Computed values

SrCaAu3 (#63)
functional: r2SCAN
volume: 25.5 Å³ per atom

HfZrNb2Ge2 (I4mm)
functional: r2SCAN
elastic constant (C11): 201 GPa
elastic constant (C12): 165 GPa
elastic constant (C13): 87.5 GPa
elastic constant (C33): 311 GPa
elastic constant (C44): 81.9 GPa
elastic constant (C66): 139 GPa

aluminium sulphide (#36)
functional: r2SCAN+rVV10
mean electron mass: 0.58 electron masses

Ti2FeCo (#123)
functional: r2SCAN
highest NQR line (Co): 1.22 MHz

(NH4)2C4N12 (C2/m)
functional: r2SCAN+rVV10
hole mass (along b): 21 m_e
hole mass (at 3° from [10−1]): 21 m_e

CoIrPt6 (#139)
functional: r2SCAN
resistivity times mean free path along worst axis: 27.5 ×10⁻¹⁶ Ω m²

C30H24N4 (#2)
functional: r2SCAN+rVV10
energy above hull: 194 meV/atom
cohesive energy: 5.26 eV/atom
density: 1.37 g/cm³

NiAuBi3 (#11)
functional: r2SCAN+rVV10
bulk modulus: 60 GPa

W2Ga2Al7 (#12)
functional: r2SCAN
states at the Fermi level: 0.28 per eV per atom

La2RhIr3Ga4 (#115)
functional: r2SCAN
nearest neighbours (Ir–Ga): 2.49 Å
nearest neighbours (Rh–Ga): 2.49 Å
nearest neighbours (La–Rh): 3.25 Å

V5O9 (#1)
functional: r2SCAN+U
mean Bader charge (V): 2.11 e
mean Bader charge (O): -1.17 e

RbYCuBr5 (#15)
functional: r2SCAN + SOC
valence spin splitting: 0.00 meV
valence spin splitting coefficient α: 0.00 eV Å
conduction spin splitting: 0.00 meV
conduction spin splitting coefficient α: 0.00 eV Å

PdNb4Se8 (#194)
functional: r2SCAN
electrons per atom (filled shells, Pd 4d): 9.0
band centre from the Fermi level (filled shells, Pd 4d): -3.14 eV
electrons per atom (filled shells, Nb 4d): 4.2
band centre from the Fermi level (filled shells, Nb 4d): -2.76 eV
electrons per atom (filled shells, Se 4p): 4.3
band centre from the Fermi level (filled shells, Se 4p): -3.50 eV

SrIrP (P213)
functional: r2SCAN
states at the Fermi level per eV per atom of its element (Sr 4d): 0.15
states at the Fermi level per eV per atom of its element (Ir 5d): 0.24
states at the Fermi level per eV per atom of its element (P 3p): 0.17

Pb2PoS (R-3m)
functional: r2SCAN+rVV10
energy above hull: 39 meV/atom
cohesive energy: 3.40 eV/atom
density: 8.81 g/cm³
formation energy with spin-orbit coupling: -0.339 eV/atom

Sc2V3Ge4 (#14)
functional: r2SCAN
nearest neighbours (V–Ge): 2.46 Å
nearest neighbours (Sc–Ge): 2.72 Å